Simulation summary

r2SCAN+D3(BJ) gives a vanadium-for-Cd substitution in Cd2GeAs4 [Pnma, #62] (1 in 8) a total spin moment per cell of 3 μB and a largest atomic spin magnetic moment of 2.440 μB. r2SCAN+D3(BJ) predicts that a neutral interstitial He atom in vanadium(II) bromide (VBr2) [P-3m1, #164] (27-atom cell) (remark: not the ground state) has a total spin moment per cell of 27 μB and a largest atomic spin magnetic moment of 2.722 μB.